How well do first-principles methods describe Tl2SiSe3 (P-1)?

Density: calculated: r2SCAN+rVV10 6.53 g/cm³; PBEsol 6.64 g/cm³; r2SCAN 6.21 g/cm³; HSEsol 6.57 g/cm³; HSE06 5.934 g/cm³ | experiment: 6.49 g/cm³ (triclinic, X-ray density)